First-principles data

| Crystal | System | Theory | Remark | Result |
|---|---|---|---|---|
| SiO2(101) surface (α-cristobalite) bearing 4.9 OH/nm² as single silanols | reaction O-ZnMe* + H → O-Zn* + CH4 (ligand's removal by a hydrogen atom; following O-H* + ZnMe2 → O-ZnMe* + CH4; the grafted Zn is bonded to one O of the surface), 1.63 nm² supercell | r²SCAN+rVV10 | not checked against measurements | E_a (relative to the adsorbed state) 0.39 eV; E_TS − E(separated reactants) 0.36 eV; ΔE‡_rev (adsorbed products) 1.98 eV; effective energy barrier including the desorption step (largest climb from any state to any later state) 0.39 eV |
| P_Ta substitutional defect in amorphous Ta4N | site average | r²SCAN | not checked against measurements; a learned potential made the glass | E_sub with μ_P and μ_Ta set to the bulk elements -0.96 eV |
| 4H-CSi | complex of a missing C atom and vanadium replacing Si, in the hh configuration (C on h, Si on h), M = 0 μB (q = -1) and 1 μB (q = -2), metastable structure at q = -2 | HSE06 | such values missed their lab check | reorganization energy in charge state -1, from the optimized geometry of charge state -2 0.31 eV; Huang–Rhys factor S for relaxation in charge state -1 from the geometry of charge state -2 4.6; ħΩ (charge -1, -1/-2 configuration coordinate) 57 meV; reorganization energy in charge state -2, from the optimized geometry of charge state -1 0.30 eV; Huang–Rhys factor S for relaxation in charge state -2 from the geometry of charge state -1 4.5; ħΩ (charge -2, -1/-2 configuration coordinate) 55 meV |
| single Mg atom adsorbed at a close-packed step of Al(100) | - | r²SCAN+rVV10 | - | first-neighbor distance to Al at the foot of the step 2.85 Å; Hirshfeld local magnetic moment magnitude at the bottom of the step 0.00 μB |